{"compound": "SnSi4C2Ge3", "space_group": "Cm", "system": "(010) surface, 5.5 Å film", "method": "DFT (PBEsol)", "N(E) within ~0.2 eV of E_F [states/eV per atom]": 0.366}
{"compound": "Ni₄MnCu₃", "space_group": "I4/mmm", "system": "Pd_Cu (next to 4 Cu and 8 Ni), Pd doping level: 16.7%", "method": "PW91", "net magnetic moment of the simulation cell (spin only) [μB]": 10.77, "largest local magnetic moment (spin contribution) [μB]": 3.376}
{"compound": "HgZnS2", "space_group": "P3m1", "system": "neutral Hg-on-Zn antisite, 36-atom cell", "method": "DFT (r2SCAN)", "mean outward NN displacement Δr around the defect [Å]": 0.184, "maximum host-atom displacement [Å]": 0.189}
{"compound": "ZnPS3", "space_group": "C2/m", "method": "r2SCAN+D3(BJ)", "hole conductivity effective mass (directional harmonic mean) [mₑ]": 0.663}
{"compound": "Mg₂Cu₃Zn", "space_group": "R3̄m", "system": "V_Cu⁰, cell size N_atoms = 24", "method": "DFT (LDA)", "remark": "doubtful: the average over energy may be far from the value at the Fermi level itself, and can even change the other way", "N(E) within ~0.4 eV of E_F [states/eV per atom]": 0.370}
{"compound": "InSe", "space_group": "R3m", "system": "sheet, 2 layers", "method": "DFT (PBE)", "hole conductivity effective mass (directional harmonic mean) [mₑ]": 2.210}
{"compound": "NaGaTe2", "space_group": "I4/mcm", "system": "(101) surface, 10.4 Å film", "method": "DFT (r2SCAN)", "E_vac − E_VBM [eV]": 5.16}
{"compound": "TiAl₄", "space_group": "Immm", "system": "(001) slab, film thickness 21.1 Å", "method": "CHGNet 0.3.0 (machine-learned potential)", "surface energy γ [J/m²]": 0.70}
{"compound": "TaMoCo₃Ni₃", "space_group": "Amm2", "system": "Co_Mo⁰, cell size N_atoms = 32", "method": "DFT (r2SCAN)", "N(E) within ~0.4 eV of E_F [states/eV per atom]": 0.681, "spin polarisation in the vicinity of the Fermi level [%]": -23.08, "net magnetic moment of the simulation cell (spin only) [μB]": 11.46, "largest local magnetic moment (spin contribution) [μB]": 2.079}
{"compound": "Li₂VAlO₄", "space_group": "Pmmn", "method": "WC", "largest local magnetic moment (spin contribution) [μB]": 1.727}
{"compound": "Tl3SbS3", "space_group": "R3m", "system": "neutral S-on-Sb antisite, 28-atom cell, from the pure elements", "method": "AM05", "remark": "doubtful: it includes the strain energy of another functional's geometry", "formation energy E_f [eV]": 1.59}
{"compound": "Ti3Ni3Al2", "space_group": "Pm", "system": "Cu substituting for Ni (site 2 of 3), 16.7% Cu", "method": "DFT (LDA)", "N(E) within ~0.4 eV of E_F [states/eV per atom]": 0.933}